When BeCl2 (phase not stated) is measured, the formation enthalpy is -512 kJ/mol (standard enthalpy, from Born-Haber cycle data). With r²SCAN, we obtain for BeCl2 (Ia-3d) an energy of formation of -1.5 eV/atom. With r²SCAN, we obtain for Li3OF (R3c, No. 161) a net moment of 0.0 μB/atom.